{"formula": "Ca₄Se₃", "sg": "R3̄m", "case": "(101̄1) facet, 10.6 Å film", "xc": "SG4", "remark": "doubtful: the cells may differ in a second way, such as a distortion that only some of them made, so their differences needn't come from the stated change", "work function [eV]": 3.62}
{"formula": "PuCl3", "sg": "P63/m", "case": "(0001) surface, 4.2 Å film", "xc": "LDA+U+SOC", "largest spin moment on one atom [μB]": 4.644, "largest orbital moment on one atom, in size [μB]": 3.814}
{"formula": "ZnBeTe₂", "sg": "I4̄2d", "xc": "r2SCAN+SOC", "hole mass (harmonic mean over directions) [m_e]": 0.248}
{"formula": "FeCu₃S₄", "sg": "I4̄2m", "xc": "PBEsol", "density of states within about 0.4 eV of the Fermi level [states/eV per atom]": 0.619, "spin polarisation near the Fermi level [%]": 16.54, "largest spin moment on one atom [μB]": 2.353}